First-principles data

N-vacancy defect near the interface between Si<sub>2</sub>N<sub>2</sub>O and Si(001), distance to interface 2 = 0.7 Å, in a-Si<sub>2</sub>N<sub>2</sub>O, Si coordination number 3 by DFT-HSE06 (remark: one site in one model; shallow levels aren't counted; the defect moves or rebonds away from this site) → charge state of lowest formation energy over the whole Si band gap 1 e
amorphous oxide with a metal composition of In:Ga:Zn = 3:2:1, O atom (bonded to 3 In and 1 Zn; 3.50 Å from the defect) at interstitial H (charge -1; as a hydroxyl; nearest metals Zn at 2.3 Å, Ga at 2.5 Å, In at 2.7 Å, In at 2.7 Å and In at 2.7 Å) by HSE06 on r²SCAN geometries (remark: such values missed their lab check; a learned potential made the glass; it may ionize in a larger cell; metals trap two of the electrons, and in HSE06 such forms are almost never as stable as charge +1; includes a lasting rearrangement of the glass) → C_Q(¹⁷O) -1.37 MHz
bare Ru(0001), reaction CHO2* → CHO* + O* at a full inhibitor layer of HCOOH (bound by HCOOH → CHO2* + ½ H2; 7.6 per nm²), 1.57 nm² cell by r²SCAN+rVV10 → C–O separation at the saddle point for the bond that breaks 2.04 angstrom, lower limit of the transition-state imaginary frequency 288 cm-1
Al/h-BN (one Al atom, pristine unsupported monolayer) by HSE06+rVV10 on r²SCAN+rVV10 geometries (remark: not checked against measurements) → cross-layer diffusion barrier starting at the landing site 6.11 eV
HfO<sub>2</sub> in the polar orthorhombic Pca2_1 structure with Gd replacing 12.5% and Ge replacing 6.25% of the cations, charge-balanced by vacancies on 3.12% of the O sites, stress-free, one Hf<sub>26</sub>Gd<sub>4</sub>Ge<sub>2</sub>O<sub>62</sub> SQS, most favourable unconstrained ferroelectric reversal path identified in a cell of 32 f.u. by DFT (LDA) (remark: not checked against measurements) → polarization switching barrier 108.0 meV per formula unit
F solute atom at the [1-10]-axis Σ3 symmetric tilt CSL boundary on the (111) plane of bcc W, solute concentration at the boundary of 1 atom/0.70 nm² by DFT-PBEsol (remark: only its sign in r2SCAN was checked against measurements) → Rice-Wang ΔW<sub>sep</sub> per solute, most favorable free-surface site on either side of the fracture (< 0 embrittling) -3.83 eV
Ba-Ni-Al compound BaNi<sub>2</sub>Al<sub>9</sub> (space group P6/mmm), cell and coordinates from the r²SCAN meta-GGA by r²SCAN + spin-orbit coupling → average carrier speed at the Fermi level 6.32 ×10⁵ m/s
Mn–Xe pair (neutral atoms, isolated), in the lowest electronic state located by scalar-relativistic r²SCAN → energy of the next electron configuration found above the lowest at 1.4 Å separation 0.36 eV, energy of the next electron configuration found above the lowest at 1.5 Å separation 0.19 eV, energy of the next electron configuration found above the lowest at 1.6 Å separation 0.07 eV, energy of the next electron configuration found above the lowest at 1.8 Å separation 0.19 eV, energy of the next electron configuration found above the lowest at 2 Å separation 0.59 eV, energy of the next electron configuration found above the lowest at 2.2 Å separation 0.56 eV
CHF3 adsorbed on fluorinated monoclinic HfO2(-111), with 18.3 F per nm², coverage 0.76 per nm², intact by ωB97M-V//r²SCAN+rVV10 (remark: not checked against measurements; the surface is metastable, as it has a lower form) → adsorption energy E<sub>ads</sub> (negative = exothermic) -0.42 eV
Pt-In compound PtIn (space group C2/m), crystal structure from r²SCAN, cell edges b, c, a in order of increasing length by r²SCAN + spin-orbit coupling + Boltzmann transport with a constant relaxation time (remark: the same calculation in r2SCAN missed its lab check on Hall coefficients for a constant mean free path; so anisotropic that a polycrystal's value can lie far from the mean) → ordinary R<sub>H</sub> at 295 K (low-field limit, directional average, negative if electron-like) 2.10 ×10⁻¹⁰ m³/C
polar Pca2₁ phase of Hf<sub>0.5</sub>Zr<sub>0.5</sub>O<sub>2</sub> with 6.25 cat.% Mg and compensating vacancies on 3.12% of O sites, cell and ions relaxed to zero stress, single Hf<sub>15</sub>Zr<sub>15</sub>Mg<sub>2</sub>O<sub>62</sub> SQS cell by DFT-r2SCAN (remark: not checked against measurements) → theoretical energy band gap (counting any defect levels) 4.29 eV
gaseous Se(SiH3), name: (silyl)selenium by ωB97M-V//ωB97X-D3(BJ) → Se 4p component of the MO emptied upon vertical ionization 92 %, H 1s component of the MO emptied upon vertical ionization 7 %, r<sub>rms</sub> (ionized orbital, vertical ionization) 1.6 angstrom
gaseous SbHBr2, name: dibromohydridoantimony by ωB97M-V without VV10//ωB97X-D3(BJ) (remark: not checked against measurements) → orientationally averaged static electronic polarizability 13.0 Å³
a-InGaZnO<sub>4</sub> at a low density of 5.53 g/cm³, O atom (bonded to 3 Ga; 2.89 Å from the defect) at an O vacancy holding one H (charge +1; as H on metal; the missing O was bonded to 3 In and 1 Ga; nearest metals Ga at 1.9 Å, In at 2.5 Å, In at 2.5 Å, In at 2.6 Å and Ga at 3.3 Å) by LAK on r²SCAN geometries (remark: such values missed their lab check; a learned potential made the glass) → C_Q(¹⁷O) 5.65 MHz
nitrided SiO<sub>2</sub> layer on the basal faces of 4H-SiC, C atom (bonded to 4 Si at 1.87 to 1.91 Å; 4.9 Å from the defect's centre; 3.8 Å into the 4H-SiC from the interface at the Si face (0001) of 4H-SiC) at interstitial H (charge -1; 7.1 Å into the 4H-SiC from the interface at the C face (000-1) of 4H-SiC) in a stack by HSE06 ΔSCF (remark: atoms' shifts narrowly missed their lab check; one small model of the interface) → C 1s core-level shift relative to the same atom in the defect-free structure -0.31 eV
wz-AlN:Ga,La with 4.17% Ga and 4.17% La as percentages of all cation sites, cell and ions relaxed to zero stress, single Al<sub>44</sub>Ga<sub>2</sub>La<sub>2</sub>N<sub>48</sub> SQS cell by DFT (LDA) (remark: not checked against measurements) → lattice constant a 3.126 angstrom, cell parameter c 5.007 angstrom
CCHNC* dissociation into CHC* and CN* on Ni(111) by rev-vdW-DF2 (remark: not checked against measurements) → Δ<sub>r</sub>E for separately adsorbed species -0.03 eV
hydrogen-free a-SiOC containing 9 at.% carbon (Si<sub>42</sub>C<sub>10</sub>O<sub>64</sub> cell), one HCl molecule, bottleneck of one cell, ring = 8 Si + 2 C + 6 O, d(bottleneck center–nearest atom) = 1.79 Å in the unperturbed host, guest–host d<sub>min</sub> = 1.58 Å for H···O by r²SCAN on r²SCAN+rVV10 geometries (remark: not checked against measurements; the glass is a bond-switching model; for the intact gas, which may also react with the glass) → energy barrier for permeation from the gas phase to the highest saddle point on the most favourable path through the glass 4.40 eV, migration energy E<sub>m</sub> (deepest site to the peak of the lowest-barrier path across the glass) 4.63 eV
β-silicon nitride, titanium-vacancy pair (Ti<sub>Si</sub>–V<sub>N</sub>), charge -3, spin 1, on the N site with 3 Si at a mean 1.74 Å, about Cs symmetry, nucleus: Si with 4 N at 1.71 to 1.75 Å, 5.14 Å from the atom with the most spin, mean of 2 alike by DFT-HSE06 (remark: the ground state is unsure) → net unpaired spin inside the atomic Voronoi polyhedron 0.003 electrons, integrated s spin density inside the atomic PAW sphere 0.001 electrons, p-orbital spin population in the atom's PAW sphere 0.001 electrons
HCOOH(a) → COOH(a) + H(a) on the Mo(110) surface with a preadsorbed fluorine density of 7.1 atoms/nm², 1.12 nm² of surface per periodic cell by harmonic transition-state theory on r²SCAN+rVV10//rev-vdW-DF2 (remark: the same calculation in rev-vdW-DF2 missed its lab check on clean surfaces' barriers; the barrier may be too high, as the path starts above the reactants' lowest state; the layer rearranges into a higher form than its reference, and a lower one may exist; any barrier to entering the layer is left out) → log10 of the reactive sticking probability at 300 °C, assuming no blocking by the layer 0.0
Si-O bond breaking by HF<sub>2</sub>⁻(aq) in a cluster model of hydrogen silsesquioxane (SiH<sub>3</sub>-OSiH<sub>3</sub>), plus 3 explicit H2O, etchant conc. 1 M, proceeding associatively by LC-ωPBE-D3(BJ)/SMD//B3LYP-D4 (remark: this method missed its lab check) → effective activation Gibbs energy at 25 °C (maximum rise above the lowest preceding minimum, reactants included) 64.2 kJ/mol, log10 of the pseudo-first-order Eyring rate constant per bond in s⁻¹ at 25 °C and 1 mol/L etchant 1.5
gas-phase ion-pair formation e⁻ + Hf(NH2)2(NMe2)2 → Hf(NH2)(NMe2)2⁺ + NH2⁻ + e⁻ by ωB97M-V//ωB97X-D3(BJ) (remark: not checked against measurements) → thermodynamic energy threshold E<sub>thr</sub> at 0 K 9.39 eV
aqueous conversion of [In(C9H6NO)(H2O)4]²⁺ (octahedral, singlet, ligand bound by 1 phenolic O and 1 ring N) to [In(C9H6NO)(H2O)5]²⁺ (pentagonal bipyramidal, singlet, ligand bound by 1 phenolic O and 1 ring N), balanced by liquid water; ligand, in any protonation state: 8-hydroxyquinolinate by LC-ωPBE-D3(BJ)/SMD//B3LYP-D4 with no outer waters (remark: not checked against measurements; a structure keeps a stray imaginary mode) → standard-state Gibbs free energy change (25 °C) 23.9 kJ/mol
wurtzite BeO (space group P63mc), vacancy of Be, in its lowest form at each charge by DFT-HSE06 (remark: not checked against measurements) → hydrostatic strain-induced shift in formation energy for charge state q = 0 at ΔV/V = -1.5% 55 meV, hydrostatic strain-induced shift in formation energy for charge state q = 0 at ΔV/V = +1.5% -64 meV, change in defect formation energy at -2% biaxial strain in the (001) plane for charge state 0 129 meV, change in defect formation energy at +2% biaxial strain in the (001) plane for charge state 0 -208 meV, formation energy at -1% strain under [100] uniaxial stress relative to the unstrained crystal, charge state 0, energetically most favourable orientation 11 meV, formation energy at +1% strain under [100] uniaxial stress relative to the unstrained crystal, charge state 0, energetically most favourable orientation -62 meV
LiAg2Al (space group Fm-3m) by DFT-r2SCAN (remark: not checked against measurements) → Fermi surface area (both spin channels included) 34.9 Å⁻², average carrier speed at the Fermi level 13.1 ×10⁵ m/s, Fermi-level DOS per atom 0.260 states/(eV atom)
elementary step *SiI<sub>2</sub>N(C(CH<sub>3</sub>)(NCH(CH<sub>3</sub>)<sub>2</sub>))(CH(CH<sub>3</sub>)<sub>2</sub>) → *iPr-amd + *SiI<sub>2</sub> on δ-Ni<sub>2</sub>Si(100) (Ni-terminated, axes b < a < c), iPr-amd: N,N'-diisopropylacetamidinate by harmonic transition-state theory on RPBE//rev-vdW-DF2 → log₁₀ of the forward rate constant k<sub>f</sub> (s⁻¹) at 200 °C 7.9, log₁₀ of the forward rate constant k<sub>f</sub> (s⁻¹) at 300 °C 8.7, log₁₀ of the forward rate constant k<sub>f</sub> (s⁻¹) at 400 °C 9.2
amorphous-phase Ta<sub>2</sub>O<sub>5</sub>, reaction Ta-O + NH3 → Ta-NH2 + H-O of one molecule with one Ta-O bond, at a typical 2.07 Å bond making Ta–O–Ta angles of 106° and 106°, target Ta bonded to 6 O, leaving O to 3 Ta by r²SCAN+rVV10 (remark: a learned potential made the glass; the attacked bond doesn't fully break; a higher saddle may lie on the way) → theoretical Γ-point band gap of the cell at the transition state 3.73 eV
Cu (111), bare, reaction Hf(OtBu)4 → C16H35HfO4* + H* (by C-H scission; Hf(OtBu)4 = tetrakis(tert-butoxo)hafnium) at a full inhibitor layer of ethanol (bound by EtOH → C2H5O* + ½ H2; 4.7 per nm²), less one molecule per cell,, cell footprint 1.48 nm² by r²SCAN+rVV10 (remark: not checked against measurements; the inhibitors move aside, over an unknown barrier) → apparent activation energy relative to the separated reactants 0.67 eV, activation barrier relative to the adsorbed state 1.64 eV, ΔE<sub>TS</sub> = E<sub>TS</sub>(with inhibitor) − E<sub>TS</sub>(without inhibitor), best site on each surface 1.01 eV, reaction energy to the adsorbed products, relative to the separated reactants -0.07 eV
HZO (space group P2<sub>1</sub>), copper interstitial, ordered alloy by DFT-r2SCAN (remark: this charge state isn't settled) → Bader charge of the Cu atom in charge state -2 -0.13 e, Bader charge of the Cu atom in charge state -3 -0.34 e
cubic boron phosphide, nickel interstitial by DFT-HSE06 (remark: a lower state may be missing; a further charge may be stable; this method missed its lab check) → highest stable charge state 1 e, minimum stable charge q<sub>min</sub> 0.00 e
SiCl<sub>2</sub>I<sub>2</sub>(ads) → SiCl<sub>2</sub>I(ads) + I(ads) on TiSi(210) (Si termination, b < c < a setting) by rev-vdW-DF2 (remark: not checked against measurements; an adsorbate has partly split) → Δ<sub>r</sub>E for separately adsorbed species -0.82 eV
alpha-quartz silica (space group P3<sub>2</sub>21), aluminum-carbon pair (Al<sub>Si</sub>–C<sub>Si</sub>), charge +1, spin 1, about C1 symmetry, nucleus: C with 3 O at 1.25 to 1.29 Å, part of the defect, 2.52 Å from the atom with the most spin by DFT-HSE06 → ¹³C hyperfine tensor eigenvalue with the smallest absolute value -0.43 MHz, ¹³C hyperfine principal value A<sub>2</sub> (intermediate in magnitude) 0.74 MHz, largest-magnitude principal value of the ¹³C hyperfine tensor -0.81 MHz, core spin-polarisation contribution to the ¹³C Fermi contact term 0.03 MHz